DFT results

compound & space group & system & theory & remark & result \\
\hline
TaWMo2Si8 & I-4m2 & (001)-plane biaxial strain: +1% & DFT-PBE & doubtful: the average over energy may be far from the value at the Fermi level itself, and can even change the other way & density of states within about 0.4 eV of the Fermi level 0.248 states/eV per atom \\
Ta2V3Si & P63/mmc & - & DFT-r2SCAN & - & density of states within about 0.4 eV of the Fermi level 0.972 states/eV per atom \\
delta-MoN & P63mc & ε = +2% along [0001], all other strain components zero & DFT-PBE & - & density of states within about 0.4 eV of the Fermi level 0.431 states/eV per atom; uniaxial stress, positive in tension 13.79 GPa \\
YPt4B & P6/mmm & - & LAK & - & density of states within about 0.4 eV of the Fermi level 0.332 states/eV per atom \\
Zr3Ti3C2N4 & Cm & +3% uniaxial strain along [010] & r2SCAN+rVV10 & - & density of states within about 0.4 eV of the Fermi level 0.339 states/eV per atom \\
Pd7Se2 & P21/c & - & DFT-PBE & - & density of states within about 0.4 eV of the Fermi level 0.570 states/eV per atom \\
Al3B5As8 & Pm & at a pressure of 3 GPa & PBE+D3(BJ) & - & density of states within about 0.4 eV of the Fermi level 0.226 states/eV per atom \\
WTi2ReS8 & P-6m2 & - & DFT (LDA) & doubtful: the average over energy may be far from the value at the Fermi level itself, and can even change the other way & density of states within about 0.4 eV of the Fermi level 0.388 states/eV per atom \\